First-principles data

DFT-HSE06 predicts that a film with its surfaces parallel to the (10-10) planes of RbVBr3 (about 13 Å thick, with K for the outermost Rb) (remark: doubtful: this k-mesh is coarse for a metal) has a valence band maximum below the vacuum level of 4.64 eV.
DFT-PBEsol gives Cd substituting for V in NiV2S4 in P-1 (1 in 10) a substitutional energy of 3.53 eV.